DFT results

[transition-state theory on ωB97M-V//r²SCAN+rVV10] amorphous HfO2 surface with an OH density of 6.7 nm⁻², reaction HfCl4 → HfCl3* + Cl* at a full inhibitor layer of butyltrihydroxysilane (bound by Si(nBu)(OH)3 + OH* → SiC4H11O3* + H2O; 4.2 per nm²), 10 Pa gas pressure, 1.19 nm² cell (remark: not checked against measurements; a lower path may exist; from a constrained structure, not a true saddle; one patch of a glass that a learned potential made; the product can fall back, so it assumes a further step that takes 1 s; the reference layer relaxed to a lower form; the top is only an upper limit; the top may be a constrained point on the way into the layer; with estimated vibrations): log10(net TOF / s⁻¹) at 150 °C, without competing reactions = -9.6, log10(net TOF / s⁻¹) at 250 °C, without competing reactions = -10.4, log10(net TOF / s⁻¹) at 350 °C, without competing reactions = -10.8